Calculated properties

layer of atomic N on the Ni/Si-terminated NiSi(111) surface, axes b < a < c, 5.2 N atoms/nm² | r2SCAN+rVV10 on rescaled rev-vdW-DF2 geometries (remark: the same calculation in rev-vdW-DF2 missed its lab check on pure metals; the layer reconstructs the surface, and other reconstructions may be lower) | mean adsorption energy per N atom (N taken from gaseous NH3 minus 3/2 H2, negative if exothermic): 0.09 eV